Computed values

a-SiO2 with a surface OH coverage of 4.1 per nm², reaction O-H* + HfCpCl3 → O-Hf(C5H5)Cl2* + HCl (HfCpCl3 = trichloro(cyclopentadienyl)hafnium) at a full inhibitor layer of (dimethylamino)trimethylsilane (bound by SiMe3(NMe2) + H* → SiC3H9* + C2H7N; 2.8 per nm²), less one molecule per cell,, A = 1.45 nm², P = 10 Pa / transition-state theory on r2SCAN+rVV10 (remark: not checked against measurements; one patch of a glass that a learned potential made; the slab has a lower form; with estimated vibrations) / log10 of the rate constant of desorption of the gaseous product in s⁻¹ (250 °C) 12.5 / log10 of the reaction probability per collision (250 °C) -6.0